Simulation summary

compound, case, theory, remark, "segregation energy at the most stable site, relative to the most stable site in bulk Ir (negative = bound) [eV]"
Zn solute at the fcc Ir Σ3 (112)[1-10] STGB, 1.38 solute atoms/nm², DFT-r2SCAN, this method missed its lab check, -0.16